DFT results

- Ta2CoCuSn2 (P3m1, trigonal), fixed Hf2CoCuSn2 cell: PBEsol mean nearest-neighbour distance 2.580 angstrom, mean distance between the Ta site and its first-shell neighbors 3.000 angstrom
- PbBi (C2/m, monoclinic), under biaxial strain of +1.6% in the (001) plane, other dimensions fixed: PBE mean nearest-neighbour distance 3.217 angstrom, minimum first-shell distance around Pb 3.166 angstrom, largest Pb–ligand distance in the first coordination shell 3.498 angstrom
- ordered Hf0.25Ti0.75O2 (Cmmm, orthorhombic), fixed HfZr3O8 cell: r2SCAN mean nearest-neighbour distance 2.181 angstrom, mean distance between the titanium site and the 8 closest atoms 2.188 angstrom
- SnVGe2 (P-4m2, tetragonal), fixed SnSiGe2 cell: PBEsol mean nearest-neighbour distance 2.469 angstrom, mean distance between the vanadium site and the 4 closest atoms 2.410 angstrom
- GeCP2H5I3 (Amm2, orthorhombic), fixed SnCP2H5I3 cell: r2SCAN mean nearest-neighbour distance 1.787 angstrom, mean distance between the germanium site and the 2 closest atoms 2.675 angstrom
- L12 Fe3Ga (Pm-3m), +3% uniaxial strain along [001], other dimensions held: PBEsol mean nearest-neighbour distance 2.548 angstrom, minimum first-shell distance around Ga 2.548 angstrom, largest Ga–ligand distance in the first coordination shell 2.586 angstrom
- VWN2 (Pmm2, orthorhombic), under biaxial strain of +2.4% in the (001) plane, other dimensions fixed: PBEsol mean nearest-neighbour distance 2.134 angstrom, minimum first-shell distance around V 2.132 angstrom, largest V–ligand distance in the first coordination shell 2.150 angstrom
- Pt3Zn3Ge2 (R3m, rhombohedral), fixed Pt3Zn3Sn2 cell: PBEsol mean nearest-neighbour distance 2.536 angstrom, mean distance between the Ge site and its first-shell neighbors 2.901 angstrom